Simulation summary

Q: What does r²SCAN give for P substituting for Ru at the Σ3 (112)[1-10] symmetric tilt grain boundary in CsCl-type RuAl (1.15 solute atoms per nm²) (remark: not checked against measurements)?
A: The ΔE_seg, most stable site, referenced to the like site in bulk RuAl (negative for binding) is -0.93 eV.